Relaxed structures from a DFT study of these cases:
- MoO2Cl2 adsorbed on a full inhibitor layer of isopropanol (bound by iPrOH → C3H7O* + ½ H2; 5.0 per nm²) on bare TiN(100)
- the reaction MoO2Cl2 → MoO2Cl* + Cl* at a full inhibitor layer of isopropanol (bound by iPrOH → C3H7O* + ½ H2; 5.0 per nm²) on bare TiN(100)
- the reaction [C3H7O]* + MoO2Cl2 → Cl* + [C3H7O]MoO2Cl at a full inhibitor layer of isopropanol (bound by iPrOH → C3H7O* + ½ H2; 5.0 per nm²) on bare TiN(100)
- MoO2Cl2 adsorbed on a full inhibitor layer of isopropanol (bound by iPrOH → C3H7O* + ½ H2; 5.0 per nm²), less one molecule per cell, on bare TiN(100)
- the reaction [C3H7O]* + MoO2Cl2 → Cl* + [C3H7O]MoO2Cl at a full inhibitor layer of isopropanol (bound by iPrOH → C3H7O* + ½ H2; 5.0 per nm²), less one molecule per cell, on bare TiN(100)
- the reaction MoO2Cl2 → MoO2Cl2* (between the inhibitors) at a full inhibitor layer of isopropanol (bound by iPrOH → C3H7O* + ½ H2; 5.0 per nm²), less one molecule per cell, on bare TiN(100)

They can include metastable forms and reference structures, such as a clean host or a free molecule. Learned potentials proposed many of the starting structures, and made any amorphous part.

A slab (C24Cl2H56MoN80O10Ti80), relaxed in r2SCAN+rVV10 with the first 80 atoms held:
253
Lattice="13.3585 0 0 0 13.3585 0 0 0 27.5" pbc="T T F"
N 0 0 6
N 6.679 0 6
Ti 4.676 0.668 6
Ti 11.355 0.668 6
N 2.672 1.336 6
N 9.351 1.336 6
Ti 0.668 2.004 6
Ti 7.347 2.004 6
N 5.343 2.672 6
N 12.023 2.672 6
Ti 3.34 3.34 6
Ti 10.019 3.34 6
N 1.336 4.008 6
N 8.015 4.008 6
Ti 6.011 4.676 6
Ti 12.691 4.676 6
N 4.008 5.343 6
N 10.687 5.343 6
Ti 2.004 6.011 6
Ti 8.683 6.011 6
N 0 6.679 6
N 6.679 6.679 6
Ti 4.676 7.347 6
Ti 11.355 7.347 6
N 2.672 8.015 6
N 9.351 8.015 6
Ti 0.668 8.683 6
Ti 7.347 8.683 6
N 5.343 9.351 6
N 12.023 9.351 6
Ti 3.34 10.019 6
Ti 10.019 10.019 6
N 1.336 10.687 6
N 8.015 10.687 6
Ti 6.011 11.355 6
Ti 12.691 11.355 6
N 4.008 12.023 6
N 10.687 12.023 6
Ti 2.004 12.691 6
Ti 8.683 12.691 6
Ti 0 0 8.112
Ti 6.679 0 8.112
N 4.676 0.668 8.112
N 11.355 0.668 8.112
Ti 2.672 1.336 8.112
Ti 9.351 1.336 8.112
N 0.668 2.004 8.112
N 7.347 2.004 8.112
Ti 5.343 2.672 8.112
Ti 12.023 2.672 8.112
N 3.34 3.34 8.112
N 10.019 3.34 8.112
Ti 1.336 4.008 8.112
Ti 8.015 4.008 8.112
N 6.011 4.676 8.112
N 12.691 4.676 8.112
Ti 4.008 5.343 8.112
Ti 10.687 5.343 8.112
N 2.004 6.011 8.112
N 8.683 6.011 8.112
Ti 0 6.679 8.112
Ti 6.679 6.679 8.112
N 4.676 7.347 8.112
N 11.355 7.347 8.112
Ti 2.672 8.015 8.112
Ti 9.351 8.015 8.112
N 0.668 8.683 8.112
N 7.347 8.683 8.112
Ti 5.343 9.351 8.112
Ti 12.023 9.351 8.112
N 3.34 10.019 8.112
N 10.019 10.019 8.112
Ti 1.336 10.687 8.112
Ti 8.015 10.687 8.112
N 6.011 11.355 8.112
N 12.691 11.355 8.112
Ti 4.008 12.023 8.112
Ti 10.687 12.023 8.112
N 2.004 12.691 8.112
N 8.683 12.691 8.112
N 0.002 0 10.236
Ti 4.674 0.688 10.222
Ti 11.318 0.679 10.203
N 2.671 1.333 10.219
Ti 0.69 2.041 10.209
Ti 7.355 2.013 10.226
N 12.026 2.675 10.225
Ti 3.344 3.341 10.232
Ti 10.018 3.346 10.229
N 8.014 4.015 10.236
Ti 6.007 4.686 10.235
Ti 12.689 4.687 10.231
N 4.009 5.355 10.242
Ti 8.688 6.015 10.234
N 0.006 6.683 10.23
Ti 11.364 7.339 10.235
N 9.344 8.016 10.234
Ti 7.307 8.658 10.226
Ti 10.037 10.005 10.217
N 8.01 10.687 10.228
Ti 5.965 11.333 10.218
Ti 12.693 11.318 10.211
N 10.687 12.02 10.218
Ti 2.042 12.663 10.222
Ti 8.69 12.724 10.209
N 6.674 13.356 10.228
N 9.347 1.348 10.259
N 5.347 2.676 10.261
N 1.34 4.016 10.264
N 10.686 5.344 10.264
Ti 2.004 6.011 10.251
N 6.676 6.675 10.27
Ti 4.68 7.376 10.257
N 2.671 8.012 10.28
Ti 0.675 8.689 10.251
N 12.025 9.342 10.265
N 5.338 9.35 10.285
Ti 3.346 9.992 10.264
N 1.346 10.682 10.253
N 4.005 12.018 10.27
Ti -0.001 0 12.195
Ti 6.696 0.019 12.201
Ti 2.658 1.336 12.225
Ti 12.024 2.672 12.204
Ti 8.014 4.003 12.219
Ti 4.017 5.327 12.237
Ti 13.347 6.68 12.249
Ti 9.362 8.007 12.223
Ti 8.007 10.705 12.206
Ti 10.683 12.028 12.197
N 4.684 0.666 12.294
N 11.367 0.665 12.296
N 0.652 1.988 12.304
N 7.365 2.004 12.33
N 3.353 3.337 12.33
N 10.022 3.337 12.339
N 6.016 4.665 12.321
N 12.698 4.663 12.321
N 2.003 5.991 12.315
N 8.68 6.011 12.332
N 11.345 7.339 12.326
N 0.649 8.688 12.319
N 7.369 8.686 12.321
N 10.002 10.032 12.313
Ti 1.31 10.703 12.313
N 6.026 11.387 12.292
N 12.673 11.378 12.305
N 1.986 12.709 12.312
N 8.683 12.694 12.329
N 4.675 7.348 12.351
N 3.335 10.001 12.369
Ti 4.03 12.047 12.503
Ti 9.38 1.324 12.598
Ti 5.339 2.657 12.574
Ti 1.334 3.983 12.593
Ti 10.688 5.337 12.614
Ti 6.692 6.674 12.633
Ti 5.37 9.371 12.602
Ti 11.996 9.376 12.562
Ti 2.652 8 12.664
H 0.013 6.031 14.315
H 8.396 10.506 14.258
O 9.571 1.157 14.433
H 2.995 1.323 14.371
O 5.421 2.495 14.386
O 1.43 3.802 14.399
O 10.699 5.247 14.412
O 6.605 6.627 14.444
O 2.416 7.76 14.435
O 11.848 9.433 14.369
O 5.63 9.569 14.41
O 4.005 12.129 14.4
H 3.969 5.722 14.504
H 12.139 0.493 14.617
H 9.26 8.491 14.557
H 13.22 7.828 14.667
H 7.097 11.705 14.693
H 9.957 12.526 14.701
H 6.886 1.124 14.794
H 1.228 1.253 14.805
Cl 0.99 11.051 14.876
C 0.232 6.862 15.006
C 7.639 10.809 14.998
C 2.216 1.61 15.098
H 7.648 3.527 15.117
H 9.868 3.528 15.124
H 5.194 4.572 15.127
C 10.095 0.129 15.243
H 2.115 5.917 15.23
C 6.272 1.876 15.325
H 12.349 3.374 15.313
H 3.236 3.465 15.276
C 4.673 5.506 15.32
C 1.712 6.924 15.347
H 10.495 7.433 15.277
H 7.224 8.736 15.33
C 6.677 9.684 15.348
H 10.418 10.487 15.348
C 2.206 3.106 15.361
H 5.097 7.6 15.412
C 9.966 8.379 15.393
C 10.955 9.531 15.447
C 11.58 0.308 15.536
C 10.44 4.385 15.504
C 5.644 6.654 15.49
Mo 3.132 11.217 15.75
C 7.205 2.917 15.909
H 12.997 6.594 15.881
H 8.249 11.063 15.865
H 4.822 0.417 15.959
H 2.509 1.07 15.996
H 11.988 12.769 16.007
C 11.746 3.875 16.074
H 8.758 5.596 16.073
H 11.739 1.152 16.205
H 4.052 5.392 16.212
H 9.351 8.333 16.295
O 3.419 9.67 16.316
C 5.454 1.185 16.399
H 8.253 13.313 16.377
H 8.013 2.449 16.467
H 12.34 4.699 16.472
C 9.623 5.129 16.543
C 9.324 0.044 16.552
H 6.65 3.578 16.576
C 1.69 3.39 16.763
C 6.327 6.57 16.848
C 1.907 7.371 16.785
C 11.707 9.544 16.771
C 6.187 9.937 16.768
H 12.459 10.333 16.781
H 4.82 1.911 16.915
H 0.728 2.904 16.931
H 11.551 3.175 16.889
H 1.573 4.462 16.924
H 7.125 7.306 16.939
H 12.211 8.59 16.936
H 5.732 10.932 16.857
H 6.757 5.582 17.011
H 10.224 5.907 17.018
H 2.962 7.439 17.042
H 1.459 8.35 16.956
H 6.107 0.72 17.142
H 9.509 0.944 17.143
H 5.458 9.204 17.095
H 9.662 12.544 17.137
H 9.275 4.444 17.319
H 1.426 6.646 17.446
H 7.047 9.913 17.443
H 2.397 3.002 17.5
H 5.596 6.76 17.637
H 11.009 9.711 17.595
Cl 2.543 12.484 17.614

A slab (C24Cl2H56MoN80O10Ti80, net moment 2 μB), relaxed in r2SCAN+rVV10 with the first 80 atoms held:
253
Lattice="13.3585 0 0 0 13.3585 0 0 0 27.5" pbc="T T F"
N 0 0 6
N 6.679 0 6
Ti 4.676 0.668 6
Ti 11.355 0.668 6
N 2.672 1.336 6
N 9.351 1.336 6
Ti 0.668 2.004 6
Ti 7.347 2.004 6
N 5.343 2.672 6
N 12.023 2.672 6
Ti 3.34 3.34 6
Ti 10.019 3.34 6
N 1.336 4.008 6
N 8.015 4.008 6
Ti 6.011 4.676 6
Ti 12.691 4.676 6
N 4.008 5.343 6
N 10.687 5.343 6
Ti 2.004 6.011 6
Ti 8.683 6.011 6
N 0 6.679 6
N 6.679 6.679 6
Ti 4.676 7.347 6
Ti 11.355 7.347 6
N 2.672 8.015 6
N 9.351 8.015 6
Ti 0.668 8.683 6
Ti 7.347 8.683 6
N 5.343 9.351 6
N 12.023 9.351 6
Ti 3.34 10.019 6
Ti 10.019 10.019 6
N 1.336 10.687 6
N 8.015 10.687 6
Ti 6.011 11.355 6
Ti 12.691 11.355 6
N 4.008 12.023 6
N 10.687 12.023 6
Ti 2.004 12.691 6
Ti 8.683 12.691 6
Ti 0 0 8.112
Ti 6.679 0 8.112
N 4.676 0.668 8.112
N 11.355 0.668 8.112
Ti 2.672 1.336 8.112
Ti 9.351 1.336 8.112
N 0.668 2.004 8.112
N 7.347 2.004 8.112
Ti 5.343 2.672 8.112
Ti 12.023 2.672 8.112
N 3.34 3.34 8.112
N 10.019 3.34 8.112
Ti 1.336 4.008 8.112
Ti 8.015 4.008 8.112
N 6.011 4.676 8.112
N 12.691 4.676 8.112
Ti 4.008 5.343 8.112
Ti 10.687 5.343 8.112
N 2.004 6.011 8.112
N 8.683 6.011 8.112
Ti 0 6.679 8.112
Ti 6.679 6.679 8.112
N 4.676 7.347 8.112
N 11.355 7.347 8.112
Ti 2.672 8.015 8.112
Ti 9.351 8.015 8.112
N 0.668 8.683 8.112
N 7.347 8.683 8.112
Ti 5.343 9.351 8.112
Ti 12.023 9.351 8.112
N 3.34 10.019 8.112
N 10.019 10.019 8.112
Ti 1.336 10.687 8.112
Ti 8.015 10.687 8.112
N 6.011 11.355 8.112
N 12.691 11.355 8.112
Ti 4.008 12.023 8.112
Ti 10.687 12.023 8.112
N 2.004 12.691 8.112
N 8.683 12.691 8.112
N 0.004 0.001 10.24
Ti 4.671 0.682 10.227
Ti 11.319 0.681 10.202
N 2.669 1.336 10.219
Ti 0.689 2.044 10.213
Ti 7.353 2.013 10.229
N 12.026 2.675 10.227
Ti 3.345 3.345 10.231
Ti 10.017 3.343 10.236
N 8.014 4.012 10.237
Ti 6.012 4.689 10.24
Ti 12.69 4.686 10.235
N 4.012 5.357 10.244
Ti 2.006 6.012 10.249
Ti 8.687 6.009 10.239
N 0.006 6.684 10.231
Ti 11.362 7.338 10.235
N 9.345 8.013 10.235
Ti 0.674 8.69 10.246
Ti 7.31 8.652 10.222
Ti 10.043 10.002 10.208
N 8.01 10.686 10.242
Ti 5.953 11.337 10.213
Ti 12.692 11.32 10.208
N 10.688 12.02 10.217
Ti 2.045 12.663 10.214
Ti 8.691 12.722 10.21
N 6.674 13.355 10.231
N 9.346 1.345 10.262
N 5.347 2.675 10.262
N 1.341 4.018 10.264
N 10.687 5.342 10.268
N 6.677 6.675 10.27
Ti 4.682 7.377 10.256
N 2.672 8.015 10.279
N 12.026 9.342 10.265
N 5.34 9.352 10.286
Ti 3.345 10 10.261
N 1.344 10.684 10.252
N 4.002 12.019 10.26
Ti 6.687 0.004 12.205
Ti 13.356 0.001 12.197
Ti 2.657 1.345 12.224
Ti 12.028 2.671 12.211
Ti 8.013 3.997 12.233
Ti 4.021 5.337 12.24
Ti 13.352 6.686 12.244
Ti 9.362 8.003 12.227
Ti 8.028 10.692 12.209
Ti 10.689 12.028 12.195
N 4.677 0.666 12.3
N 11.374 0.666 12.296
N 0.655 1.994 12.314
N 7.359 1.99 12.321
N 3.355 3.342 12.321
N 10.021 3.326 12.337
N 6.017 4.672 12.321
N 12.704 4.667 12.324
N 2.006 6.002 12.316
N 8.684 6.009 12.335
N 11.347 7.335 12.329
N 0.646 8.689 12.317
N 7.37 8.685 12.312
N 3.333 10.007 12.349
N 9.995 10.03 12.31
Ti 1.305 10.693 12.322
N 6.02 11.392 12.271
N 12.675 11.377 12.298
N 1.98 12.714 12.295
N 8.68 12.677 12.341
N 4.682 7.361 12.355
Ti 9.382 1.299 12.596
Ti 5.336 2.656 12.563
Ti 1.344 3.996 12.601
Ti 10.69 5.33 12.61
Ti 6.697 6.678 12.65
Ti 2.66 8.016 12.648
Ti 5.368 9.389 12.578
Ti 11.989 9.378 12.56
Ti 3.98 12.052 12.609
O 9.534 1.107 14.411
H 3.063 1.366 14.359
O 5.407 2.559 14.372
O 1.491 3.844 14.403
O 10.715 5.189 14.406
H 0.098 6.165 14.372
O 2.447 7.838 14.426
O 11.785 9.461 14.353
O 5.709 9.714 14.369
H 7.68 10.313 14.376
O 3.816 12.073 14.395
H 3.946 5.989 14.492
O 6.642 6.625 14.461
H 8.097 3.088 14.575
H 9.231 8.238 14.594
H 6.18 12.404 14.619
H 11.673 12.542 14.567
H 1.305 1.292 14.831
H 12.304 3.024 14.781
H 13.202 7.923 14.805
Cl 1.067 10.9 14.85
H 5.047 4.671 15.027
C 6.769 10.334 15.041
C 2.298 1.657 15.098
C 0.276 6.971 15.105
H 10.666 7.336 15.15
H 9.312 12.575 15.123
H 6.753 1.254 15.174
H 3.32 3.512 15.225
H 9.93 3.479 15.177
C 4.618 5.637 15.284
H 10.193 10.342 15.263
C 9.86 0.137 15.383
H 11.945 0.725 15.396
C 6.313 2.238 15.403
C 2.295 3.156 15.35
C 7.428 3.267 15.421
H 7.034 4.278 15.359
H 2.167 6.088 15.418
C 1.754 7.099 15.422
C 10.027 8.192 15.355
C 10.852 9.467 15.405
C 6.542 11.788 15.44
C 11.351 13.167 15.407
C 10.645 4.254 15.464
C 5.709 6.659 15.534
H 5.276 7.666 15.551
C 11.989 3.592 15.666
H 7.483 12.192 15.814
H 12.767 4.328 15.854
H 2.607 1.122 15.995
H 13.088 6.62 15.984
H 7.417 8.529 15.975
Mo 3.121 11.353 16.034
H 3.999 5.516 16.175
H 5.811 11.853 16.247
H 8.038 3.179 16.32
H 9.508 8.019 16.298
C 7.155 9.536 16.27
H 11.599 12.611 16.312
H 11.946 2.894 16.504
H 9.218 5.458 16.539
H 8.332 0.839 16.745
H 4.784 1.389 16.67
C 5.571 2.142 16.726
C 10.165 4.953 16.724
C 11.573 9.606 16.738
H 12.269 10.444 16.716
C 9.397 0.613 16.751
C 1.837 3.455 16.77
C 1.983 7.729 16.783
H 1.494 8.704 16.844
H 8.009 9.997 16.772
O 4.015 10.149 16.799
H 1.7 4.528 16.921
C 6.374 6.372 16.88
H 9.942 1.516 17.039
H 0.9 2.947 17
H 5.12 3.103 16.984
H 6.532 5.304 17.035
H 7.335 6.873 16.975
H 3.045 7.879 16.968
H 12.142 8.701 16.96
H 6.308 9.507 16.956
H 10.897 5.694 17.055
H 6.256 1.861 17.53
H 2.589 3.098 17.476
H 10.024 4.229 17.531
H 10.85 9.762 17.542
H 9.584 13.203 17.504
H 1.57 7.085 17.563
H 5.725 6.735 17.68
Cl 2.036 12.614 17.676

A slab (C24Cl2H56MoN80O10Ti80), relaxed in r2SCAN+rVV10 with the first 80 atoms held:
253
Lattice="13.3585 0 0 0 13.3585 0 0 0 27.5" pbc="T T F"
N 0 0 6
N 6.679 0 6
Ti 4.676 0.668 6
Ti 11.355 0.668 6
N 2.672 1.336 6
N 9.351 1.336 6
Ti 0.668 2.004 6
Ti 7.347 2.004 6
N 5.343 2.672 6
N 12.023 2.672 6
Ti 3.34 3.34 6
Ti 10.019 3.34 6
N 1.336 4.008 6
N 8.015 4.008 6
Ti 6.011 4.676 6
Ti 12.691 4.676 6
N 4.008 5.343 6
N 10.687 5.343 6
Ti 2.004 6.011 6
Ti 8.683 6.011 6
N 0 6.679 6
N 6.679 6.679 6
Ti 4.676 7.347 6
Ti 11.355 7.347 6
N 2.672 8.015 6
N 9.351 8.015 6
Ti 0.668 8.683 6
Ti 7.347 8.683 6
N 5.343 9.351 6
N 12.023 9.351 6
Ti 3.34 10.019 6
Ti 10.019 10.019 6
N 1.336 10.687 6
N 8.015 10.687 6
Ti 6.011 11.355 6
Ti 12.691 11.355 6
N 4.008 12.023 6
N 10.687 12.023 6
Ti 2.004 12.691 6
Ti 8.683 12.691 6
Ti 0 0 8.112
Ti 6.679 0 8.112
N 4.676 0.668 8.112
N 11.355 0.668 8.112
Ti 2.672 1.336 8.112
Ti 9.351 1.336 8.112
N 0.668 2.004 8.112
N 7.347 2.004 8.112
Ti 5.343 2.672 8.112
Ti 12.023 2.672 8.112
N 3.34 3.34 8.112
N 10.019 3.34 8.112
Ti 1.336 4.008 8.112
Ti 8.015 4.008 8.112
N 6.011 4.676 8.112
N 12.691 4.676 8.112
Ti 4.008 5.343 8.112
Ti 10.687 5.343 8.112
N 2.004 6.011 8.112
N 8.683 6.011 8.112
Ti 0 6.679 8.112
Ti 6.679 6.679 8.112
N 4.676 7.347 8.112
N 11.355 7.347 8.112
Ti 2.672 8.015 8.112
Ti 9.351 8.015 8.112
N 0.668 8.683 8.112
N 7.347 8.683 8.112
Ti 5.343 9.351 8.112
Ti 12.023 9.351 8.112
N 3.34 10.019 8.112
N 10.019 10.019 8.112
Ti 1.336 10.687 8.112
Ti 8.015 10.687 8.112
N 6.011 11.355 8.112
N 12.691 11.355 8.112
Ti 4.008 12.023 8.112
Ti 10.687 12.023 8.112
N 2.004 12.691 8.112
N 8.683 12.691 8.112
N 6.68 0.001 10.229
N 13.354 0.008 10.234
Ti 11.344 0.647 10.219
Ti 4.683 0.717 10.213
N 2.669 1.329 10.23
N 9.351 1.345 10.247
Ti 0.677 2.01 10.222
Ti 7.358 2.02 10.243
N 12.021 2.668 10.238
Ti 3.335 3.346 10.231
Ti 10.007 3.333 10.238
N 8.017 4.014 10.229
Ti 6.016 4.67 10.243
Ti 12.699 4.682 10.224
N 4.014 5.351 10.238
Ti 2.005 6.012 10.241
Ti 8.685 6.007 10.237
N 0.006 6.686 10.234
Ti 11.359 7.337 10.24
Ti 4.689 7.372 10.241
N 9.351 8.02 10.236
Ti 0.672 8.701 10.243
Ti 7.32 8.657 10.219
Ti 3.339 9.974 10.233
Ti 10.046 10.031 10.214
N 8.021 10.69 10.232
Ti 6.003 11.323 10.206
N 3.998 12.025 10.244
N 10.681 12.024 10.233
Ti 1.963 12.673 10.212
Ti 8.709 12.737 10.204
N 5.348 2.681 10.264
N 1.338 4.009 10.26
N 10.689 5.34 10.264
N 6.678 6.674 10.268
N 2.671 8.006 10.273
N 12.026 9.346 10.269
N 5.342 9.351 10.266
N 1.337 10.682 10.265
Ti 12.687 11.35 10.334
Ti 6.681 0.025 12.198
Ti 2.673 1.343 12.224
Ti 12.021 2.676 12.211
Ti 8.013 4.014 12.243
Ti 4.023 5.314 12.23
Ti 13.354 6.673 12.246
Ti 9.37 7.996 12.237
Ti 7.989 10.7 12.208
Ti 4.015 12.022 12.207
N 4.67 0.659 12.313
N 11.334 0.701 12.298
N 0.664 2.003 12.31
N 7.355 1.999 12.343
N 3.35 3.335 12.327
N 10.024 3.327 12.323
N 6.012 4.669 12.332
N 12.7 4.664 12.32
N 2.01 5.986 12.297
N 8.677 6.022 12.319
N 11.354 7.325 12.333
N 4.681 7.351 12.32
N 0.662 8.673 12.317
N 7.364 8.699 12.299
N 3.369 10.011 12.304
N 9.997 10.011 12.278
N 6.014 11.394 12.294
N 12.675 11.375 12.299
N 2.025 12.702 12.313
N 8.661 12.702 12.321
Ti 1.33 10.674 12.442
Ti 12.015 9.368 12.531
Ti 10.646 12.022 12.483
Ti 0.016 0.008 12.554
Ti 5.338 2.649 12.614
Ti 1.336 3.995 12.617
Ti 10.7 5.337 12.569
Ti 6.681 6.71 12.592
Ti 2.685 7.984 12.614
Ti 5.353 9.393 12.581
Ti 9.369 1.335 12.729
H 0.267 6.083 14.328
H 9.114 8.753 14.299
O 10.765 11.879 14.302
O 5.354 2.514 14.425
H 8.28 3.563 14.395
O 1.39 3.898 14.408
O 10.613 5.254 14.375
O 6.601 6.742 14.409
O 2.549 7.751 14.391
O 5.548 9.6 14.365
Mo 12.627 11.389 14.385
O 13.253 13.233 14.354
O 9.428 1.312 14.52
H 4.016 5.708 14.512
O 11.843 9.428 14.541
H 8.228 10.496 14.452
H 2.891 1.647 14.632
H 5.594 13.201 14.614
H 10.148 7.293 14.666
H 13.287 7.822 14.809
Cl 1.582 10.672 14.843
H 7.068 11.807 14.822
H 8.074 5.287 14.929
C 9.746 8.238 15.034
H 1.182 1.316 15.112
H 5.31 4.602 15.07
C 0.395 6.877 15.08
H 11.885 1.65 15.219
H 10.453 3.437 15.231
C 8.52 4.321 15.159
C 7.48 10.864 15.17
H 7.012 1.782 15.329
C 4.754 5.506 15.303
C 2.108 1.819 15.387
C 10.022 4.428 15.357
C 1.865 7.05 15.413
H 5.079 7.612 15.433
C 5.93 1.802 15.502
H 2.299 6.048 15.47
C 5.674 6.693 15.477
C 6.402 9.825 15.459
C 5.419 0.372 15.555
C 1.908 3.308 15.583
C 10.843 9.146 15.553
H 10.127 13.123 15.617
H 4.347 0.337 15.748
H 6.919 8.882 15.66
C 9.955 0.828 15.769
H 2.884 3.772 15.771
H 9.061 7.988 15.848
H 10.419 10.119 15.813
H 13.217 6.475 15.939
C 11.292 1.467 16.118
H 8.045 3.925 16.058
H 8.069 11.065 16.069
H 4.174 5.34 16.213
H 2.473 1.36 16.309
H 5.928 13.185 16.35
H 4.975 11.104 16.452
H 13.355 3.16 16.56
H 8.043 0.436 16.713
H 11.865 0.759 16.718
H 11.175 2.39 16.685
C 0.978 3.598 16.749
C 10.357 4.954 16.743
H 11.623 7.465 16.671
C 2.074 7.748 16.747
C 5.554 10.204 16.664
C 5.638 2.499 16.823
H 6.04 3.51 16.845
C 6.387 6.609 16.823
C 11.469 8.534 16.796
H 1.611 8.735 16.752
Cl 12.459 11.635 16.806
C 8.957 1.002 16.896
H 0.862 4.672 16.894
H 11.437 5.061 16.858
H 9.887 5.924 16.915
H 7.141 7.389 16.932
H 3.141 7.866 16.943
H 4.847 9.406 16.89
H 4.56 2.556 16.989
H 6.879 5.645 16.952
H 12.41 9.022 17.035
H 8.7 2.051 17.058
H 9.999 4.261 17.507
H 6.178 10.379 17.544
H 6.082 1.935 17.646
H 5.66 6.73 17.629
H 1.64 7.15 17.553
H 10.793 8.686 17.641
H 1.376 3.165 17.669
H 9.412 0.619 17.813
